Computed values

| Compound | Case | Theory | Remark | Result |
|---|---|---|---|---|
| fluorine substituting for oxygen in amorphous InGaZnO₄ | at an O site originally bonded to In at 2.06 Å, Zn at 2.16 Å, In at 2.21 Å, In at 2.24 Å, Fermi level at the conduction band minimum, against ½F2 and ½O2 | HSE06 (relaxed in HSE06) | a learned potential made the glass; not checked against measurements; one site in one model; includes a lasting rearrangement of the glass | defect formation energy, q = -1 1.73 eV |
| interstitial H near the interface of SiO2 on the polar faces of 4H-SiC | 2.4 Å into the 4H-SiC from interface 2, the C face, (000-1), of 4H-SiC against SiO2, bonded to 1 C + 1 Si at charge +1, bonded to 1 C at charge -1, Fermi level at the VBM of 4H-SiC, against H2 molecules | HSE06 | one site in one model; not checked against measurements | formation energy (q = +1) 0.16 eV; formation energy (q = 0) 0.52 eV; formation energy (q = -1) 2.60 eV |
| interstitial H near the interface of HfO2/SiO2 on Si(110) | 2.7 Å into the amorphous SiO2 from interface 3, the second interface of SiO2 with HfO2, bonded to 1 O at charge +1, bonded to 2 Hf at charge -1, Fermi level at the VBM of Si, against H2 molecules | HISS | one site in one model; its depth differs with its charge; not checked against measurements | formation energy (q = +1) -1.43 eV; formation energy (q = -1) 0.89 eV |
| an O vacancy near the interface of amorphous Al2O3 on amorphous SiO2 | 2.1 Å into the amorphous Al2O3 from interface 1, at a site bonded to 3 Al, Fermi level at the VBM of amorphous Al2O3, against O2 molecules | HISS | one site in one model; not checked against measurements | formation energy (q = +1) 2.68 eV; formation energy (q = 0) 6.88 eV |